First-principles data

When a neutral vacant titanium site (site 3 of 4) in PdRu3Ti8 in P4/mmm (48-atom cell) is calculated with GGA-PBEsol, the density of states within about 0.4 eV of the Fermi level is 0.933 states/eV per atom.

When YPo in Fm-3m is calculated with LDA+SOC, the density of states within about 0.4 eV of the Fermi level is 0.729 states/eV per atom.

When neutral antisite nickel on the zinc sublattice (site 3 of 3) in Zn3AuNi4 in Pmma (32-atom cell) is calculated with GGA-PBEsol, the density of states within about 0.4 eV of the Fermi level is 0.796 states/eV per atom.

We ran r²SCAN on lithium substituting for gold in Au4Yb in C2/m (1 in 24) (remark: doubtful: two programs disagree under PBEsol) and found that its density of states within about 0.4 eV of the Fermi level is 3.062 states/eV per atom.

When Pt8Ag3PdGe4 in Cm is calculated with GGA-PBEsol, the density of states within about 0.4 eV of the Fermi level is 0.375 states/eV per atom and the energy of mixing from Pt2PdGe and Pt2AgGe in the C2/m structure is 3.298 meV/atom.

When HfPtSe2Te2 in P-3m1 is calculated with r2SCAN+rVV10, the density of states within about 0.4 eV of the Fermi level is 0.169 states/eV per atom.

When ordered Sn0.25Ge0.75 in I-42d is calculated with HSE, the density of states within about 0.4 eV of the Fermi level is 0.019 states/eV per atom.

When phosphorus substituting for germanium (site 3 of 6) in SnSi3CGe3 in Pm (1 in 12) is calculated with HSE, the density of states within about 0.4 eV of the Fermi level is 0.080 states/eV per atom.

When ruthenium substituting for hafnium (4-fold site) in Hf3Si2 in P4/mbm (1 in 24) is calculated with MS0, the density of states within about 0.4 eV of the Fermi level is 0.606 states/eV per atom.

We ran LDA on Al3PdSc3Si2 in P31m and found that its density of states within about 0.4 eV of the Fermi level is 0.433 states/eV per atom.

When a neutral C vacancy (site 2 of 6) in TiMoSiC3 in P3m1 (48-atom cell) is calculated with r2SCAN+SOC, the density of states within about 0.4 eV of the Fermi level is 0.201 states/eV per atom.

We ran optB86b-vdW on Pd6CoMg in P4/mmm and found that its density of states within about 0.4 eV of the Fermi level is 1.109 states/eV per atom, its spin polarisation near the Fermi level is -33.14 % and its largest spin moment on one atom is 1.981 μB.

When cobalt substituting for nickel (next to 3 Ga, 1 La, 3 Ni and 3 Y) in Ga2Ni4YLa in P-6m2 (1 in 16) is calculated with GGA-PBEsol, the density of states within about 0.4 eV of the Fermi level is 0.647 states/eV per atom.

We ran vdW-DF on ordered LaAg2In0.5Ga1.5 in P-4m2 and found that its density of states within about 0.4 eV of the Fermi level is 0.631 states/eV per atom.

We ran HSEsol on zinc substituting for indium in InCu4Dy in F-43m (1 in 4) and found that its density of states within about 0.4 eV of the Fermi level is 0.231 states/eV per atom, its spin polarisation near the Fermi level is -5.66 %, its net spin moment of the cell is 20.24 μB and its largest spin moment on one atom is 5.037 μB.

We ran r²SCAN on a neutral Re interstitial in Hf9Re4O3 in P63/mmc (32-atom cell) and found that its density of states within about 0.4 eV of the Fermi level is 0.572 states/eV per atom.

When V3Ir5 in Amm2 is calculated with HSE, the density of states within about 0.4 eV of the Fermi level is 0.546 states/eV per atom.

We ran HSE on a neutral vacant phosphorus site (5-fold site) in CuNi4Y2P3 in P-4m2 (40-atom cell) and found that its density of states within about 0.4 eV of the Fermi level is 0.314 states/eV per atom.

We ran AM05 on zinc substituting for molybdenum in Al5Mo in R-3c (1 in 8) and found that its density of states within about 0.4 eV of the Fermi level is 0.326 states/eV per atom.

We ran OFR2 on bismuth substituting for iridium in NiAs-type SnIr in P63/mmc (8.33% Bi) and found that its density of states within about 0.4 eV of the Fermi level is 0.509 states/eV per atom.

We ran GGA-PBEsol on neutral antisite rhodium on the tungsten sublattice (site 1 of 2) in Co2RhW in Amm2 (32-atom cell) and found that its density of states within about 0.4 eV of the Fermi level is 0.920 states/eV per atom, its spin polarisation near the Fermi level is -3.05 %, its net spin moment of the cell is 9.726 μB and its largest spin moment on one atom is 0.790 μB.

We ran HSE on a neutral vacant titanium site (6-fold site) in Pt3Ti5 in P-4m2 (32-atom cell) and found that its density of states within about 0.4 eV of the Fermi level is 0.594 states/eV per atom.

We ran BEEF-vdW on cubic Ti2C and found that its density of states within about 0.4 eV of the Fermi level is 0.553 states/eV per atom.

We ran rVV10 on aluminum substituting for arsenic (next to 3 Pd and 6 Zr) in PdZrAs in P31m (1 in 9) (remark: doubtful: the average over energy may be far from the value at the Fermi level itself, and can even change the other way) and found that its density of states within about 0.4 eV of the Fermi level is 0.578 states/eV per atom.

We ran GGA-PBEsol on a neutral vacant selenium site (site 1 of 3) in ordered PtS0.5Se0.75Te0.75 in Pm (24-atom cell) and found that its density of states within about 0.4 eV of the Fermi level is 0.327 states/eV per atom.

We ran GGA-PBEsol on Mo substituting for Nb in Heusler NbCo2Al in Fm-3m (1 in 8) and found that its density of states within about 0.4 eV of the Fermi level is 0.568 states/eV per atom, its spin polarisation near the Fermi level is 1.69 %, its net spin moment of the cell is 16.76 μB and its largest spin moment on one atom is 1.071 μB.

We ran r²SCAN on neutral antisite bismuth on the palladium sublattice (site 1 of 4) in BiPd9Hf2 in P4/mmm (24-atom cell) and found that its density of states within about 0.4 eV of the Fermi level is 0.299 states/eV per atom.

When cobalt substituting for nickel in Au2NiFe in P4mm (1 in 8) is calculated with r²SCAN (remark: doubtful: it relaxed to a cell whose proportions differ from the given one's by over 8%), the density of states within about 0.4 eV of the Fermi level is 0.531 states/eV per atom, the spin polarisation near the Fermi level is -51.32 %, the net spin moment of the cell is 32.93 μB and the largest spin moment on one atom is 3.260 μB.

When iron substituting for aluminum (4-fold site) in Al2Zr2Hf2C5 in Cm (1 in 6) is calculated with LDA, the density of states within about 0.4 eV of the Fermi level is 0.374 states/eV per atom.

We ran GGA-PBEsol on neutral antisite scandium on the zinc sublattice (site 1 of 2) in AlZn3Sc4 in R-3m (32-atom cell) and found that its density of states within about 0.4 eV of the Fermi level is 0.943 states/eV per atom.

When Hf2Ga2Al in P4/mbm is calculated with HSE, the density of states within about 0.4 eV of the Fermi level is 0.342 states/eV per atom.

When Au2Cu2Sn in I4mm is calculated with GGA-PBEsol, the density of states within about 0.4 eV of the Fermi level is 0.291 states/eV per atom.